Calculated properties

According to HSE06 on r²SCAN geometries, the O atom (of those within 4 Å) whose 1s level changes most at an O vacancy (charge 0) in amorphous multicomponent oxide with In, Ga and Zn cations in a mole ratio of 3:2:1 (remark: such values missed their lab check; a learned potential made the glass; some sites may ionize in a larger cell; some sites aren't minima in HSE06; some sites include a lasting rearrangement of the glass) has an average absolute quadrupolar coupling constant C_Q of O-17, 7 sites bonded to 1 In, 1 Ga and 1 Zn of 5.05 MHz.